Compound & Space group & Case & Functional & Remark & Result & experiment \\
\hline
SnGe2Si9 & P31m & - & DFT (PBEsol) & - & volume 21 Å³/atom & - \\
Ni2GeSi & Pmn21 & (010) surface plane, film 10.7 angstroms in thickness & DFT (PBE) & - & density of states within about 0.2 eV of the Fermi level 0.441 states/eV per atom & - \\
rhombohedral Sb & - & (11-20) surface plane, film 8.8 angstroms in thickness & PBE+D4 & doubtful: it includes the strain energy of another functional's geometry & surface energy 0.6 J/m2 & - \\
Heusler FeCo2Ge & Fm-3m & Ni substituting for Co, 1 in 16 & SCAN & - & density of states within about 0.4 eV of the Fermi level 0.304 states/eV per atom; spin polarisation near the Fermi level 1.13 %; net spin moment of the cell 47.83 μB; largest spin moment on one atom 3.110 μB & - \\
Li2Mg4GaAg & P4/mmm & - & DFT (PBE) & - & density 3.230 g/cm³; mean distance to the nearest neighbour 2.884 Å; mean distance from Ag to its 8 nearest neighbours 2.879 Å; mean distance from Ga to its 8 nearest neighbours 2.899 Å & - \\
Al4SbAs3 & P-43m & - & MACE-MPA-0+D3(BJ) (machine-learned potential) & - & energy of formation -0.3 eV/atom & - \\
SnHfTe2S2 & P2/m & - & LAK & doubtful: it includes the strain energy of another functional's geometry & energy of mixing from HfSnS4 and HfSnTe4 in the P2/m structure -19.07 meV/atom & - \\
Ta2O5 & Cmmm & N_O (site 3 of 3), 1 out of 20 & HSE06 hybrid DFT & - & calculated widest gap near the Fermi level 2.754 eV; calculated gap between filled and empty levels 2.754 eV; net spin moment of the cell 1 μB; largest spin moment on one atom 0.605 μB & undoped Ta2O5 (phase not stated): band gap 3.9 eV \\